Task: estimate the PBE, from the optical spectrum result for CaIn4Sn3 (space group No. 123) (wavelength: 532, thickness: 10).
Answer: Drude plasma frequency 6.39 eV

Task: estimate the DFT (r2SCAN) result for Li2TlBi3F16 (space group P-4).
Answer: E_f -2.42 eV per atom

Task: estimate the hybrid DFT (HSE06) result for Ba3Au2O6 (space group Pmmm).
Answer: computed energy band gap 3.17 eV

Task: estimate the r2SCAN+rVV10 result for Ca3H4N2 (space group No. 166).
Answer: electron density-of-states effective mass 3.30 mₑ, m*e along the lightest axis 0.73 mₑ, heaviest principal electron mass 1.31 mₑ, CB to CB+1 separation ΔE at the CBM k-point 2.50 eV, m*_DOS,h 4.31 mₑ and hole effective mass in the lightest direction 1.00 mₑ

Task: estimate the r2SCAN+rVV10 result for TaOI2 (space group C2/m).
Answer: density 6.97 g/cm^3, energy above the convex hull of competing phases -15 meV atom⁻¹ and E_coh 5.00 eV per atom

Q: What does DFT (r2SCAN) give for CNTh2 (space group No. 166)?
A: The E_f is -1.10 eV per atom.

Q: What does r2SCAN+rVV10 give for As2LiNaTe4 (space group No. 166)?
A: The total magnetic moment per atom is 0.00 Bohr magnetons per atom.

Task: estimate the DFT (r2SCAN) result for cubic CdO2 (space group Pa-3).
Answer: density 6.39 g/cm^3, energy above the convex hull of competing phases 177 meV atom⁻¹ and E_coh 2.92 eV per atom

Q: What does r2SCAN, for the best-conducting or the mean polarisation give for CIn7Nb2 (space group No. 160)?
A: The lowest plasmon excitation energy (polarization-averaged or polarized along the best-conducting direction) is 13.02 eV.

Q: What does DD-r2SCANH give for PS4Sc (space group No. 2)?
A: The energy by which the lowest direct gap exceeds the band gap with the DD-r2SCANH functional is 0.17 eV.

Task: estimate the r2SCAN+rVV10 result for As2KNbNi (space group No. 119) (remark: the magnetic order is undecided).
Answer: largest atom-resolved magnetic moment 0.20 μ_B, magnetization 0.00 T and energy of the lowest non-ferromagnetic order relative to the ferromagnetic state -2 meV per magnetic atom

Q: What does DFT (r2SCAN) give for AlCd4PS4 (space group No. 82)?
A: The mh* along the heaviest direction is 2.08 mₑ, the energy separation to the next band at the valence band maximum is 0.00 eV, the minimum direct CB1–CB2 splitting near the CBM is 2.66 eV and the smallest energy separation to the next band among states near the valence band maximum is 0.00 eV.